According to hybrid DFT (HSE06), Mo on Al's site in alpha-Al2O3 (R-3c) (charge +1, spin 1, about C1 symmetry, nucleus: Al with 6 O at 1.85 to 1.98 Å, 3.55 Å from the atom with the most spin, mean of 2 alike) has a quadrupole coupling eQVzz/h of ²⁷Al of 1.53 MHz, a field-gradient asymmetry η of 0.59, a net spin on the atom (in its Voronoi cell) of 0.003 electrons, a net s spin on the atom (in its PAW sphere) of 0.001 electrons, a net p spin on the atom (in its PAW sphere) of 0.002 electrons and a net d spin on the atom (in its PAW sphere) of 0.001 electrons.

At the DD-PBE0 on HSE06 geometries level, the Zr-Hf pair (Zr_Al–Hf_Al) in 2H-AlN (charge +1, spin 1/2, about C1 symmetry, nucleus: Al with 4 N at 1.86 to 1.90 Å, 5.4 Å from the atom with the most spin) shows a quadrupole coupling eQVzz/h of ²⁷Al of -3.59 MHz and a net spin on the atom (in its Voronoi cell) of 0.005 electrons.